Computed values

When Rb2Zn2OSe2 (C2/m) (ε_[100] = -2%, uniaxial) is calculated with r2SCAN, the static relative permittivity is 10.
We ran r2SCAN on Ru3As7P5 (P1) (remark: doubtful) and found that its static relative permittivity is 22.
We ran r2SCAN on Mg2CdZnTe4 (Cm) (ε_[010] = +1.5%, uniaxial) and found that its static relative permittivity is 9.
We ran PBEsol on KRb3Cl4F4 (Amm2) and found that its static relative permittivity is 9.
We ran r2SCAN on ScGa2N3 (Imm2) (cell parameters taken from ScIn2N3) and found that its static relative permittivity is 16.
We ran PBEsol on MgHgS2 (R3m) (remark: doubtful) and found that its static relative permittivity is 12.
We ran r2SCAN on Au3NbTe4 (P-43m) (-3% (110) biaxial strain) and found that its static relative permittivity is 11.
We ran r2SCAN on BaCaTe2 (P4/mmm) and found that its static relative permittivity is 18.